Calculated properties

When LiNi<sub>3</sub>O<sub>4</sub> [C2/m] (start: HSE06) is calculated with spin-polarised G0W0@HSE06, the HSE06+G0W0 offset of the lowest empty d level above the conduction band minimum is 0.00 eV.